First-principles data

HSE06 ΔSCF run on HfO2/SiO2 on Si(001) (model 2), O atom (bonded to 1 Si at 1.62 Å and 2 Hf at 2.18 to 2.31 Å; 0.1 Å into the amorphous SiO2 from the SiO2/HfO2 interface nearest the channel's lower face) in a stack (remark: atoms' shifts narrowly missed their lab check; one small model of the interface) finished: O 1s binding energy shift with respect to the average peak position within the amorphous SiO2 on the upper surface of the channel = -0.77 eV
PBE0-D3(BJ)//ωB97X-D3(BJ) run on reaction FCO(g) → CO(g) + F(g) (remark: not checked against measurements) finished: bond cleavage energy at 0 K = 1.80 eV
RPBE//rev-vdW-DF2 run on NH3* on Al/Ni-terminated NiAl(110), in-plane cell area 0.94 nm² (remark: not checked against measurements) finished: coverage-averaged adsorption energy at 1.1/nm², per adsorbate, negative when stable = -0.48 eV, coverage-averaged adsorption energy at 2.1/nm², per adsorbate, negative when stable = -0.39 eV, coverage-averaged adsorption energy at 3.2/nm², per adsorbate, negative when stable = -0.30 eV, coverage-averaged adsorption energy at 4.3/nm², per adsorbate, negative when stable = -0.23 eV, coverage-averaged adsorption energy at 5.3/nm², per adsorbate, negative when stable = -0.08 eV, coverage-averaged adsorption energy at 6.4/nm², per adsorbate, negative when stable = 0.02 eV
r²SCAN+rVV10 run on H-terminated Si(100)-(2×1), one H per surface dimer atom, reaction aniline → NHPh* + H* (by N-H scission, opening one of the surface's Si-Si bonds), A = 1.18 nm² per cell (remark: not checked against measurements) finished: reaction energy with the products still adsorbed, referenced to the separated reactants = -0.59 eV
r2SCAN meta-GGA run on polar orthorhombic (Pca21) HfO2 with Nd on 6.25% of the cation sites and compensating vacancies on 1.56% of the O sites, stress-free, one quasi-random Hf30Nd2O63 cell, uniform polarization reversal with oxygen crossing the cation planes, through Pbcm (remark: not checked against measurements) finished: transition-state energy for polarization switching, relative to the initial polar state = 166.2 meV per formula unit, ΔE between final and initial polarization states, E_final − E_initial, with dopants kept on their original sites = 5.2 meV per formula unit, Ps = ΔP/2 along the c axis = 67.9 μC/cm2
DD-r²SCAN + one-dimensional multiphonon theory with HSE06 coupling run on w-AlN, Ca_{Al} center, spin-polarized, total moment 1 μB at charge state 0 and 0 μB at charge state -1 (remark: from an extrapolated curve; near or past the s-wave limit, so it only shows fast capture; depends on where the coupling is taken; such values missed their lab check badly, and real capture can be far faster) finished: direct non-radiative multiphonon capture cross-section for holes at 300 K, defect initially in charge state -1 = 1.6e-15 cm²
scalar-relativistic MP2 run on pair of neutral Kr and Ag atoms in vacuum, lowest state found, impact parameter b = 0, vs. Ecm (remark: not checked against measurements) finished: minimum approach distance at an energy of 1 eV = 2.290 angstrom, minimum approach distance at an energy of 3 eV = 2.000 angstrom, minimum approach distance at an energy of 10 eV = 1.701 angstrom, minimum approach distance at an energy of 30 eV = 1.433 angstrom, minimum approach distance at an energy of 100 eV = 1.147 angstrom, minimum approach distance at an energy of 300 eV = 0.911 angstrom
RPBE//rev-vdW-DF2 run on dissociation of adsorbed MoO2Cl2 into adsorbed MoO2Cl and Cl on O-precovered Mo(110) (10.7 O atoms per nm²), in-plane cell area 1.12 nm² (remark: the layer rearranges into a higher form than its reference, and a lower one may exist; an adsorbed state may be short-lived; it may split as it lands; the layer has a lower arrangement that the search missed; the barrier may be far too high, as the path may not begin at the reactant's lowest pose; no saddle was found on the path) finished: Ea along the proposed path (from the adsorbed reactant) = 1.13 eV
transition-state theory on r²SCAN+rVV10 run on amorphous Al2O3 with 7.2 OH per nm², reaction Mo(MeCp)(CO)2(NO) → Mo(MeCp)(CO)(NO)* + CO (Mo(MeCp)(CO)2(NO) = dicarbonyl(methylcyclopentadienyl)(nitrosyl)molybdenum) at a full inhibitor layer of acetylacetone (enol) (bound by Hacac + OH* → C5H7O2* + H2O; 3.6 per nm²), less one molecule per cell,, 1.11 nm² cell, gas at 10 Pa (remark: not checked against measurements; one patch of a glass that a learned potential made; the slab has a lower form; with estimated vibrations) finished: log10 of the site-normalized net reaction rate in s⁻¹ at 150 °C, with competing channels neglected = -20.3, log10 of the site-normalized net reaction rate in s⁻¹ at 250 °C, with competing channels neglected = -16.9, log10 of the site-normalized net reaction rate in s⁻¹ at 350 °C, with competing channels neglected = -14.6
r²SCAN + T-matrix and Boltzmann transport run on alpha-Ge, Sb_{Ge} center, q = +1, n_def = 1 × 10²⁰ cm⁻³, no scattering by free carriers (remark: this method missed its lab check on dopants that give free carriers) finished: lattice thermal conductivity at 300 K with defect scattering from the mass difference only = 52.5 W m-1 K-1, phonon thermal conductivity at 300 K with defect-induced force-constant changes but no mass difference = 57.3 W m-1 K-1
HSE06+rVV10 on r²SCAN+rVV10 geometries run on Pt single atom on free-standing 1H-phase MoS2 monolayer with one Re dopant occupying one Mo site (remark: not checked against measurements; the top is a crossing of two electronic states) finished: cross-layer diffusion barrier starting at the landing site = 3.19 eV
ωB97M-V/C-PCM//B3LYP-D4 run on cleavage of the Y–O bond by aqueous OH⁻ in the YCl2(H2O)-OY(OH)2(H2O) cluster model of Y2O3, explicit solvation by 3 extra waters, 1 molar etchant, hydrolytic mechanism (remark: this method missed its lab check; the change with temperature is unreliable; rough, as its top isn't a saddle; the metal has fewer neighbors than in many solids, so may react far more easily than its film; the metal may hold too few waters; ωB97M-V's barriers on metals are below measured ones; forms with a further bridge, which can be much lower, were left out) finished: common logarithm of the transition-state theory (TST) rate per bond per second in 1 molar etchant at 80 °C = 0.9